First-principles data

r2SCAN run on 2H-MoS2 (space group P63/mmc), molybdenum vacancy defect paired with a sulfur vacancy defect (remark: v_Mo–v_S(-3) may not be converged) finished: (2−/3−) CTL above the VBM = 1.09 eV